Computed values

## CdIn2GeN4 [No. 121]
r²SCAN+rVV10 results
net magnetization: 0.0 μB/atom

## CsCuMgAl4Ge4S12 [No. 82]
r²SCAN+rVV10 results
net magnetization: 0.0 μB/atom